DFT results

Q: What does LAK on r2SCAN geometries give for an O atom (bonded to 2 Ga and 1 Zn at 1.85 to 1.93 Å) in non-crystalline InGaZnO4 (defect-free, quenched sample 5) (remark: such values missed their lab check; a learned potential made the glass)?
A: The ¹⁷O quadrupolar coupling constant C_Q is 5.33 MHz.